Crystal	Space group	Case	Method	Calculated band gap [eV]
Mg3Pb3Se5Te	P3m1, No. 156	constrained to the Mg3Hg3Se5Te lattice	DFT-HSE06	1.01
ordered In0.4Ga0.4Al0.2Sb	C2221, No. 20	-	DFT-HSE06	0.76
TiMnIr6	P-6m2, No. 187	-	TPSS	0.00
Cs2FeBrF6	I4/mmm, No. 139	+2.4% uniaxial deformation along [110], cell otherwise fixed	DFT-HSE06	3.24